We ran DFT-PBEsol on Rb<sub>3</sub>Ag<sub>2</sub>I<sub>5</sub> (No. 71) and found that its calculated smallest direct gap is 2.365 eV. We ran DFT-PBEsol on NiAgTe (No. 216) and found that its resistivity at 300 K is 16 μΩ cm.